{"formula": "thortveitite-type Sc2Ge2O7", "case": "Ti_{Ge}, 1 out of 6", "xc": "DD-r²SCANH", "calculated widest gap near the Fermi level [eV]": 7.637, "calculated gap between filled and empty levels [eV]": 7.637}
{"formula": "ordered In0.5Al0.5B2N3", "sg": "P3m1, #156", "case": "Ga_{In}, 1 out of 4", "xc": "HISS", "calculated widest gap near the Fermi level [eV]": 2.569, "calculated gap between filled and empty levels [eV]": 2.569}
{"formula": "As1 Ga1 In2 P2", "sg": "Cm, #8", "case": "Cd_{In} (next to 1 As and 3 P), 1 out of 12", "xc": "DFT-HSE06", "calculated widest gap near the Fermi level [eV]": 1.090, "calculated gap between filled and empty levels [eV]": 0.000}
{"formula": "ordered Mg0.375Zn0.625S", "sg": "P3m1, #156", "case": "N_{S} (site 5 of 8), 1 out of 24", "xc": "DFT-PBEsol", "calculated widest gap near the Fermi level [eV]": 2.190, "calculated gap between filled and empty levels [eV]": 0.000}
{"formula": "Cu1 F4 Sr1", "sg": "I4/mcm, #140", "case": "V_{Sr}^{0}, 24-atom simulation cell", "xc": "MN15", "remark": "doubtful: the run may have ended in a false, metastable or unconverged electronic or spin state", "calculated widest gap near the Fermi level [eV]": 3.154, "calculated gap between filled and empty levels [eV]": 0.000, "largest spin moment on one atom [μB]": 0.517}
{"formula": "Rb3LuF6", "sg": "C2/m", "case": "Cl substituting for F (3-fold site), 1 in 18", "xc": "DFT-HSE06", "calculated widest gap near the Fermi level [eV]": 6.996, "calculated gap between filled and empty levels [eV]": 6.996}
{"formula": "Ba2SiS4", "sg": "Ama2", "case": "Sb substituting for Si, 1 in 4", "xc": "DFT-r2SCAN", "calculated widest gap near the Fermi level [eV]": 1.464, "calculated gap between filled and empty levels [eV]": 0.594}
{"formula": "hexagonal CsAlF4", "case": "Ga_{Al}, 1 out of 6", "xc": "HSEsol", "calculated widest gap near the Fermi level [eV]": 8.814, "calculated gap between filled and empty levels [eV]": 8.814}
{"formula": "ilmenite NiTiO3", "sg": "R-3, #148", "case": "Mo_{Ti}, Mo doping level: 25%", "xc": "r²SCAN0", "remark": "not the ground state; doubtful", "calculated widest gap near the Fermi level [eV]": 2.638, "calculated gap between filled and empty levels [eV]": 2.638, "net spin moment of the cell [μB]": 6, "largest spin moment on one atom [μB]": 1.757}
{"formula": "Au1 La1 Sb1", "sg": "P63/mmc, #194", "xc": "LC-ωPBE", "remark": "doubtful", "calculated widest gap near the Fermi level [eV]": 2.718, "calculated gap between filled and empty levels [eV]": 2.718}
{"formula": "LiNbO3-type LiTaO3", "case": "Sc_{Ta}, 1 out of 14", "xc": "BLYP", "calculated widest gap near the Fermi level [eV]": 3.418, "calculated gap between filled and empty levels [eV]": 0.383, "experiment": "undoped LiTaO3 (R3c): band gap = 4.6 eV"}
{"formula": "Cs2Li2ThSe4", "sg": "C2/m", "xc": "DFT (LDA)", "calculated widest gap near the Fermi level [eV]": 1.927, "calculated gap between filled and empty levels [eV]": 1.927}